Simulation summary

[DFT-PBEsol] RuCo5Cu2 (P-6m2): second-order elastic constant C13 = 127.8 GPa, second-order elastic constant C33 = 394.3 GPa, second-order elastic constant C44 = 75.46 GPa, maximum local spin moment = 1.631 μ_B, νH = 0.333
[DFT (LDA)] PdTl2F6 (P-3m1): second-order elastic constant C13 = 32.93 GPa, second-order elastic constant C33 = 54.86 GPa, second-order elastic constant C44 = 18.85 GPa, νH = 0.327, longitudinal wave velocity of the polycrystalline aggregate = 2.929 km/s, transverse elastic wave velocity in the polycrystal = 1.486 km/s
[DFT-PBEsol] Fr2MgF4 (I4/mmm): second-order elastic constant C13 = 17.55 GPa, second-order elastic constant C33 = 36.05 GPa, second-order elastic constant C44 = 10.40 GPa, νH = 0.281, longitudinal wave velocity of the polycrystalline aggregate = 2.775 km/s, transverse elastic wave velocity in the polycrystal = 1.533 km/s
[DFT-PBEsol] Mg2CdHgSe4 (P3m1): second-order elastic constant C13 = 35.69 GPa, second-order elastic constant C33 = 73.59 GPa, second-order elastic constant C44 = 12.67 GPa, νH = 0.368, longitudinal wave velocity of the polycrystalline aggregate = 3.642 km/s, transverse elastic wave velocity in the polycrystal = 1.666 km/s
[DFT-PBEsol] K3InBr4 (I4/mmm): second-order elastic constant C13 = 5.64 GPa, second-order elastic constant C33 = 39.06 GPa, second-order elastic constant C44 = 4.16 GPa, νH = 0.303, longitudinal wave velocity of the polycrystalline aggregate = 2.869 km/s, transverse elastic wave velocity in the polycrystal = 1.524 km/s
[DFT-PBEsol] WMo2Cr (P4mm): second-order elastic constant C13 = 183.0 GPa, second-order elastic constant C33 = 507.8 GPa, second-order elastic constant C44 = 104.5 GPa, νH = 0.309, longitudinal wave velocity of the polycrystalline aggregate = 6.079 km/s, transverse elastic wave velocity in the polycrystal = 3.194 km/s
[DFT-PBEsol] SrZnO2 (R-3m): second-order elastic constant C13 = 54.22 GPa, second-order elastic constant C33 = 193.0 GPa, second-order elastic constant C44 = 1.34 GPa, νH = 0.420
[DFT-PBEsol] ZrMnGe2 (P4/nmm): second-order elastic constant C13 = 90.82 GPa, second-order elastic constant C33 = 189.9 GPa, second-order elastic constant C44 = 107.5 GPa, maximum local spin moment = 2.095 μ_B, νH = 0.239, longitudinal wave velocity of the polycrystalline aggregate = 5.761 km/s
[DFT-PBEsol] MgYPd2 (P4/mmm): second-order elastic constant C13 = 85.86 GPa, second-order elastic constant C33 = 145.3 GPa, second-order elastic constant C44 = 40.04 GPa, νH = 0.350, longitudinal wave velocity of the polycrystalline aggregate = 4.414 km/s, transverse elastic wave velocity in the polycrystal = 2.119 km/s
[DFT-PBEsol] CsNaHgTe2 (I-4m2): second-order elastic constant C13 = 11.84 GPa, second-order elastic constant C33 = 25.05 GPa, second-order elastic constant C44 = 9.41 GPa, νH = 0.266, longitudinal wave velocity of the polycrystalline aggregate = 2.350 km/s, transverse elastic wave velocity in the polycrystal = 1.326 km/s
[DFT-PBEsol] Mn6Ge2P (P-62m) (remark: doubtful: it relaxed to a cell whose proportions differ from the given one's by over 8%): second-order elastic constant C13 = 164.5 GPa, second-order elastic constant C33 = 212.5 GPa, second-order elastic constant C44 = 119.8 GPa, maximum local spin moment = 2.628 μ_B, νH = 0.313, longitudinal wave velocity of the polycrystalline aggregate = 6.231 km/s
[DFT-PBEsol] IrRhNi2 (I-4m2): second-order elastic constant C13 = 218.9 GPa, second-order elastic constant C33 = 454.3 GPa, second-order elastic constant C44 = 170.2 GPa, νH = 0.298, longitudinal wave velocity of the polycrystalline aggregate = 5.775 km/s, transverse elastic wave velocity in the polycrystal = 3.099 km/s